Simulation summary

InHf2Ti (space group P4/mmm) was studied in GGA-PBEsol, where its density of states within about 0.2 eV of the Fermi energy equals 0.958 states/eV per atom and its mean carrier speed at the Fermi energy equals 2.966 10⁵ m/s.
LaPdIrGe2 (space group I-4m2) (on the lattice of LaCoIrGe2) was studied in WC, where its density of states within about 0.2 eV of the Fermi energy equals 0.738 states/eV per atom.
Within r2SCAN+rVV10, ZrWCoSi2 (space group I-4m2) is found to have a density of states within about 0.2 eV of the Fermi energy of 0.575 states/eV per atom, a spin polarisation in the vicinity of the Fermi level of -17.51 % and a highest spin moment of any atom of 1.559 μB.
Within HSE, CV2 (space group P-3m1) (-2.4% uniaxial strain along [11-20]) is found to have a density of states within about 0.2 eV of the Fermi energy of 0.223 states/eV per atom, a strain-induced change in total energy of 5.035 meV per atom and a uniaxial stress (+ tensile, − compressive) of -8.543 GPa.
Within PBEsol+SOC, W3Fe5 (space group P4/mmm) (at 1.5 GPa) is found to have a density of states within about 0.2 eV of the Fermi energy of 0.796 states/eV per atom, a highest spin moment of any atom of 2.063 μB and a largest absolute orbital contribution to an atom's magnetic moment of 0.100 μB.
La4Sc (space group R-3m) (at 0.5 GPa) was studied in r²SCAN, where its density of states within about 0.2 eV of the Fermi energy equals 1.489 states/eV per atom.
CaSn4 (space group I4/mmm) was studied in LAK, where its density of states within about 0.2 eV of the Fermi energy equals 0.519 states/eV per atom.
ZrMoC (space group P31m) was studied in SCAN, where its density of states within about 0.2 eV of the Fermi energy equals 0.565 states/eV per atom.